Computed values

Zn$_{2}$AgLa (Fm$\bar{3}$m) was studied in DFT-PBEsol, where its electronic DOS in a window of about ±0.2 eV centered on the Fermi energy equals 0.397 states/eV per atom, its average v$_{F}$ equals 4.816 10⁵ m/s, its polarization-averaged intraband plasma energy equals 3.494 eV and its directionally averaged resistivity–mean free path product equals 22.34 10⁻¹⁶ Ω m².
Within DFT-PBEsol, RbLi2BiBr3Cl3 (P1) (+1% biaxial strain in the (100) plane, other dimensions held) is found to have a static relative permittivity of 9.4.
Within DFT-PBEsol, SnCa$_{3}$S$_{4}$ (Pmmm) (on the lattice of Ca3GeS4) is found to have a calculated energy gap of 0.00 eV.
Within DFT (r2SCAN), PtV$_{5}$ (Cmmm) is found to have a theoretical density of 9.254 g/cm^3, a mean nearest-neighbour distance of 2.521 Å, a cell parameter a of 4.327 Å, a cell parameter along the b axis of 12.32 Å, a c of 3.027 Å and an average of the 14 shortest interatomic distances from the Pt site of 2.787 Å.
Ca$_{5}$SrGe$_{2}$O$_{2}$ (I4/mmm) was studied in hybrid DFT (HSE06), where its ΔH$_{f}$ equals -1.56 eV per atom.
H2InBr5 (P1) was studied in optB88-vdW, where its hole eff. mass (directional harmonic avg.) equals 1.182 m_e.
Li4NI (R-3m) was studied in DFT (LDA), where its ΔH$_{f}$ equals -0.83 eV per atom.
Within MS2, Ba2SrS3 (P-3m1) (remark: doubtful: it includes the strain energy of another functional's geometry) is found to have a ΔH$_{f}$ of -2.31 eV per atom.
zinc pyroarsenate (C2/c) was studied in DFT (r2SCAN), where its static relative permittivity equals 8.8.
MnMoF6 (R-3) was studied in DFT-PBEsol, where its bulk modulus K equals 15 GPa.
Na3Li5Te4 (P-43m) was studied in DFT-PBEsol, where its ΔH$_{f}$ equals -0.94 eV per atom.
Within DFT-PBEsol, Zr5Hg (P4/mmm) (remark: without LO-TO splitting) is found to have a highest phonon wavenumber at q = 0 (without LO–TO splitting) of 197 1/cm.
Within r2SCAN+rVV10, ZnSnTe$_{2}$ (P3m1) is found to have a hole eff. mass (directional harmonic avg.) of 0.224 m_e.
chalcopyrite CuBSe2 (I-42d) (+1.5% biaxial strain in the (001) plane) was studied in HSE12, where its calculated direct gap E$_{g}$,dir equals 2.612 eV.
Sr$_{3}$STe$_{2}$ (P$\bar{3}$m1) was studied in GLLB-SC, where its effective mass of electrons equals 0.40 m_e.
Within DFT (LDA), MnCu2Al (Fm-3m) (on the lattice of MnNi2Al) is found to have a lowest Γ-point phonon frequency excluding acoustic modes (imaginary reported as negative) of 186.6 1/cm.